Calculated properties

Q: What does DFT-r2SCAN give for a (10-11)-oriented AlB2-type gadolinium diboride surface (B-terminated, with Gd beneath)?
A: The tensile surface stress τ averaged over in-plane directions is 2.4 N/m.

Task: estimate the DFT-r2SCAN result for a (100)-oriented SrMg4Pd surface [No. 51] (terminated by half a plane of Mg, with Mg and SrMgPd beneath).
Answer: tensile surface stress τ averaged over in-plane directions 0.4 N/m

Q: What does DFT-r2SCAN give for a (001)-oriented ScRhSi surface [No. 62] (Sc-terminated, with Si beneath)?
A: The tensile surface stress τ averaged over in-plane directions is 1.0 N/m.

Task: estimate the DFT-r2SCAN result for a (0001)-oriented lithium vanadium disulfide surface [No. 164] (terminated by half a plane of Li, with S beneath).
Answer: tensile surface stress τ averaged over in-plane directions -0.3 N/m